DFT results

crystal; symmetry; method; result
chromium(II,III) fluoride; C2/c, monoclinic; r2SCAN+U shifted to the HSE06 gap; "refractive index at long wavelengths 1.59; electronic permittivity 2.53; refractive index at 589 nm 1.63; birefringence at long wavelengths 0.039; birefringence at 589 nm 0.055; onset of direct absorption at 1 per μm 2.64 eV"
C6H5N2Cl; P-1, triclinic; r2SCAN+rVV10 shifted to the HSE06 gap; "refractive index at long wavelengths 1.81; electronic permittivity 3.28; refractive index at 589 nm 1.88; birefringence at long wavelengths 0.453; birefringence at 589 nm 0.490; Abbe number 14"
potassium ruthenium iridium oxide (KRuIrO6); P312, trigonal; r2SCAN shifted to the HSE06 gap; "refractive index at long wavelengths 2.86; electronic permittivity 8.20; refractive index at 589 nm 4.52; birefringence at long wavelengths 1.042; birefringence at 589 nm 3.139; onset of direct absorption at 1 per μm 1.48 eV"
CaBi2O(BO3)2; Pnma; r2SCAN+rVV10 shifted to the HSE06 gap; "refractive index at long wavelengths 2.07; electronic permittivity 4.27; refractive index at 589 nm 2.12; birefringence at long wavelengths 0.111; birefringence at 589 nm 0.125; Abbe number 26"
potassium hafnium sulfide (KHfS3); C2/c, monoclinic; r2SCAN+rVV10 shifted to the HSE06 gap; "refractive index at long wavelengths 2.27; electronic permittivity 5.16; refractive index at 589 nm 2.43; birefringence at long wavelengths 0.175; birefringence at 589 nm 0.258; onset of direct absorption at 1 per μm 2.76 eV"
Rb3HPo; Pm-3m; r2SCAN+rVV10 shifted to the HSE06 gap; "refractive index at long wavelengths 2.03; electronic permittivity 4.12; refractive index at 589 nm 2.19; Abbe number 7.8; onset of direct absorption at 1 per μm 2.92 eV; calculated onset above band gap 0.02 eV"
KCaMnBr5; C2/c; r2SCAN+U+rVV10 shifted to the HSE06 gap; "refractive index at long wavelengths 1.73; electronic permittivity 2.98; refractive index at 589 nm 1.76; birefringence at long wavelengths 0.023; birefringence at 589 nm 0.025; Abbe number 32"
MoO(P2O7); Pnma, orthorhombic; r2SCAN shifted to the HSE06 gap; "refractive index at long wavelengths 1.99; electronic permittivity 3.96; refractive index at 589 nm 2.17; birefringence at long wavelengths 0.160; birefringence at 589 nm 0.425; onset of direct absorption at 1 per μm 2.26 eV"
RbBi(SO4)2; R-3, rhombohedral; r2SCAN shifted to the HSE06 gap; "refractive index at long wavelengths 1.72; electronic permittivity 2.96; refractive index at 589 nm 1.74; birefringence at long wavelengths 0.017; birefringence at 589 nm 0.019; Abbe number 41"
magnesium scandium molybdenum oxide (MgSc2MoO6); P1, triclinic; r2SCAN+U shifted to the HSE06 gap; "refractive index at long wavelengths 2.14; electronic permittivity 4.56; refractive index at 589 nm 2.26; birefringence at long wavelengths 0.121; birefringence at 589 nm 0.211; onset of direct absorption at 1 per μm 2.08 eV"
CaNiPt3O8; R-3m; r2SCAN+U shifted to the HSE06 gap; "refractive index at long wavelengths 2.19; electronic permittivity 4.81; refractive index at 589 nm 2.27; birefringence at long wavelengths 0.316; birefringence at 589 nm 0.357; Abbe number 21"
Ba3SrSb2O9; P-1; r2SCAN shifted to the HSE06 gap; "refractive index at long wavelengths 1.86; electronic permittivity 3.44; refractive index at 589 nm 1.88; birefringence at long wavelengths 0.013; birefringence at 589 nm 0.014; Abbe number 45"
potassium bismuth fluoride (K4BiF); Cmcm, orthorhombic; r2SCAN shifted to the HSE06 gap+SOC; "refractive index at long wavelengths 2.66; electronic permittivity 7.05; refractive index at 589 nm 2.57; birefringence at long wavelengths 0.092; birefringence at 589 nm 0.283; onset of direct absorption at 1 per μm 0.65 eV"
Sr2Mn3(HPO4)2(PO4)2; P21/c, monoclinic; r2SCAN+U shifted to the HSE06 gap; "refractive index at long wavelengths 1.65; electronic permittivity 2.74; refractive index at 589 nm 1.67; birefringence at long wavelengths 0.022; birefringence at 589 nm 0.023; Abbe number 69"
C14H12N2O5S; P21, monoclinic; r2SCAN+rVV10 shifted to the HSE06 gap; "refractive index at long wavelengths 1.81; electronic permittivity 3.29; refractive index at 589 nm 1.87; birefringence at long wavelengths 0.180; birefringence at 589 nm 0.186; Abbe number 17"
cesium radium americium oxide (Cs2RaAm2O7); I4/mmm, tetragonal; r2SCAN shifted to the HSE06 gap; "refractive index at long wavelengths 2.13; electronic permittivity 4.54; refractive index at 589 nm 2.23; birefringence at long wavelengths 0.065; birefringence at 589 nm 0.050; Abbe number 12"